compound  symmetry  case  method  remark  result
4H-carborundum  P6_3mc, hexagonal  Be-Sc pair (Be_Si–Sc_Si), 4H polytype, charge 0, spin 1/2, on the quasi-cubic site of Si and the quasi-cubic site of Si, about C1 symmetry, nucleus: Be with 4 C at 1.76 to 1.91 Å, part of the defect, 1.91 Å from the atom with the most spin  r2SCAN on HSE06 geometries  the sign means little, as η is near 1  ⁹Be quadrupole coupling constant 1.43 MHz
perovskite BaTiO3 supercell of 8 formula units with 1 Ti replaced by Sc and 1 H added interstitially  -  lowest-energy configuration found, zero stress, space group P1, pseudocubic axes with a ≤ b ≤ c  PBEsol  not checked against measurements; includes local shifts around the defects  mean Ti polar displacement along the a axis 0.006 Å; average polar displacement of Ti along b 0.038 Å; average Ti polar off-centering along c 0.142 Å
clean α-Al2O3(0001)  -  surface O atom (bonded to 3 Al, and to Si of the adsorbate; 0.2 Å below the adsorbate-free surface's top heavy atom) beside the adsorbed product of the step SiCl3* → SiCl2* + Cl* (earlier: Si2Cl6 dissociates at its bond to SiCl3; SiCl3 = trichlorosilyl), 0.73 nm⁻² coverage  HSE06 ΔSCF on r2SCAN+rVV10 geometries  its lab check passed, but had no case like this; the product may have lower forms  O 1s binding energy (referenced to the vacuum level of the adsorbate-free surface, calibrated to one measured line) 537.51 eV; oxygen 1s core-electron binding energy shift (ΔCEBE) from the same level in the substrate 2.28 eV
Si_Al at the RuAl(110)/α-quartz SiO2(0001) coincidence interface with O-terminated SiO2  -  Γ = 1/1.26 atoms/nm², 10:6 interface supercell, twisted by 0°, SiO2 lattice strained 1.1% and -1%  r2SCAN  not checked against measurements; an idealized interface, with no sites tried inside the SiO2; the partner has distorted; may not be fully relaxed; the host has moments that may be an artifact; the interface was relaxed in a higher electronic state  segregation energy at the most stable site, relative to a substitutional site in bulk RuAl (negative = favorable segregation) 0.00 eV
bilayer of boron phosphide on WSSe (S-W-Se from the bottom) in AbA Bc stacking  -  stacking written from the bottom layer up, anion sites capitalized, lattice mismatch fully accommodated by strain  HSE06 on r2SCAN+rVV10 geometries  not checked against measurements  vacuum-aligned VBM at K (upper-side vacuum) -5.377 eV; wavefunction weight on layer 1 from the bottom at the valence band edge Ev 99 %; wavefunction weight on layer 2 from the bottom at the valence band edge Ev 1 %; conduction band edge at K with respect to the vacuum level above the slab -4.162 eV; wavefunction weight on layer 1 from the bottom at the conduction band edge Ec 9 %; wavefunction weight on layer 2 from the bottom at the conduction band edge Ec 91 %
amorphous multicomponent oxide with In, Ga and Zn cations in a mole ratio of 2:3:1  -  In atom (bonded to 6 O; 3.63 Å from the defect) at an O vacancy (charge +2; the missing O was bonded to 2 In and 1 Ga; nearest metals In at 2.1 Å, In at 2.4 Å, Ga at 2.8 Å, Ga at 3.1 Å and Zn at 3.3 Å)  HSE06 on r2SCAN geometries  such values missed their lab check, which had only other elements; a learned potential made the glass; includes a lasting rearrangement of the glass  ¹¹⁵In NQCC (C_Q) 332 MHz
InAlP2 (P-4m2) with Mg on 6.25% of the In sites (6.8×10²⁰ cm⁻³)  -  ordered alloy, periodic array of neutral dopants, at the undoped r2SCAN lattice, no spin-orbit coupling  TASK on r2SCAN geometries  not checked against measurements  p/NA 1
amorphous Ga-Zn oxide (Ga:Zn = 2:1)  -  O atom (bonded to 3 Ga; 3.94 Å from the defect) at interstitial H (charge -1; as a hydroxyl; nearest metals Zn at 2.3 Å, Ga at 2.5 Å, Ga at 3.1 Å, Zn at 3.4 Å and Ga at 3.4 Å)  HSE06 on r2SCAN geometries  such values missed their lab check; a learned potential made the glass; metals trap two of the electrons  ¹⁷O quadrupolar coupling constant C_Q 3.96 MHz